According to r²SCAN ΔSCF on r²SCAN+rVV10 geometries, a surface Co atom (bonded to 9 Co, and to N of the adsorbate; 0.3 Å above the adsorbate-free surface's top heavy atom) beside intact adsorbed NMe3 on clean Co(0001) (coverage 1.19 per nm²) (remark: its lab check passed, but had no case like this; about the mean of a spin-split line) has a core-level Co 2p3/2 binding-energy shift (relative to the substrate's own line) of -0.10 eV, an initial-state part of the Co 2p3/2 shift (relative to the substrate's own line) of -0.19 eV and a final-state (screening) part of the Co 2p3/2 shift (relative to the substrate's own line) of 0.09 eV.